DFT results

Crystal; Symmetry; Case; Theory; Result
Si₆TiVW; #3; neutral tungsten vacancy (Vac_W), supercell size: 36 atoms, reference: pure elements; PET-OMAD-S (machine-learned potential); formation energy E_f 3.16 eV
Ga₂InP₂Sb; #44; -; PBEsol; lowest Γ-point phonon frequency excluding acoustic modes (imaginary reported as negative) 42.29 cm-1